Computed values

## intermetallic SrMg3Au2 in No. 191
r2SCAN results
states at the Fermi level: 0.44 per eV per atom

## calcium cobalt boride CaCo2B2 in No. 139
r2SCAN results
bulk modulus: 112 GPa

## Y2AgP2O in C2/m
r2SCAN shifted to the HSE06 gap results
refractive index at long wavelengths: 3.76
electronic permittivity: 14.2
refractive index at 589 nm: 3.81
birefringence at long wavelengths: 0.560
birefringence at 589 nm: 0.721
onset of direct absorption at 1 per μm: 0.43 eV

## gold tin telluride Au2SnTe2 in No. 166
r2SCAN+rVV10 results
states at Fermi level with spin-orbit coupling: 0.03 per eV per atom

## YMnSi2 in Cmcm
r2SCAN results
resistivity times mean free path along worst axis: 43.6 ×10⁻¹⁶ Ω m²

## intermetallic Sc4NiRh2Zn in No. 166
r2SCAN results
field gradient Vzz (Zn): -0.29 ×10²¹ V/m²
field gradient's asymmetry (Zn): 0.00
quadrupole coupling size (Zn): 0.859 MHz
highest NQR line (Zn): 0.258 MHz

## intermetallic Ru5CuAl6 in No. 71
r2SCAN results
absorption of a small sphere in water (400 to 700 nm): 18 μm²/μm³
absorption of a small sphere in water (700 to 1350 nm): 8.7 μm²/μm³

## barium tin germanide BaSnGe in No. 194
r2SCAN results
plasma frequency: 1.17 eV
rms Fermi velocity: 4.09 ×10⁵ m/s
resistivity times mean free path: 156 ×10⁻¹⁶ Ω m²
lowest plasma frequency: 0.98 eV
highest plasma frequency: 1.25 eV
resistivity times mean free path along best axis: 139 ×10⁻¹⁶ Ω m²

## lithium lead uranium selenide Li2Pb3USe6 in No. 12
r2SCAN+rVV10 results
electron mass (at 4° from the normal to the bc plane): 8.6 m_e
electron mass (along b): 8.9 m_e
electron mass (at 4° from c): 18 m_e

## intermetallic Ta6FeGa in No. 200
r2SCAN results
net moment: 0.0 μB/atom

## strontium titanium oxide Sr6TiO8 in No. 225
r2SCAN results
mean Bader basin volume (Sr): 17.3 Å³
mean Bader basin volume (Ti): 7.3 Å³
mean Bader basin volume (O): 17.1 Å³

## intermetallic V12ZnAl3 in No. 47
r2SCAN results
nearest neighbours (V–V): 2.36 Å
nearest neighbours (V–Al): 2.65 Å
nearest neighbours (V–Zn): 2.66 Å

## molybdenum manganese boride MoMnB3 in No. 63
r2SCAN results
nearest neighbours (B–B): 1.76 Å
nearest neighbours (Mn–B): 2.13 Å
nearest neighbours (Mo–B): 2.34 Å

## intermetallic V5RhIr4 in No. 123
r2SCAN results
electrons per atom (filled shells, V 3d): 3.8
band centre from the Fermi level (filled shells, V 3d): -2.22 eV
electrons per atom (filled shells, Rh 4d): 8.3
band centre from the Fermi level (filled shells, Rh 4d): -3.20 eV
electrons per atom (filled shells, Ir 5d): 7.9
band centre from the Fermi level (filled shells, Ir 5d): -3.62 eV

## cobalt germanide Co3Ge in No. 194
r2SCAN results
colour CIELAB (L*): 82
colour CIELAB (a*): 1
colour CIELAB (b*): 3
colour CIELAB (C*): 3

## Pd3Pt4Zn2 in C2/m
r2SCAN results
unscreened plasma energy of free electrons: 5.58 eV
least unscreened plasma energy over polarisations: 3.88 eV
lowest plasmon: 23.04 eV
plasmonic quality −ε1/ε2 at 633 nm: 0.73
sunlight absorbed by an opaque piece: 28 %
daylight through a 10 nm film: 25 %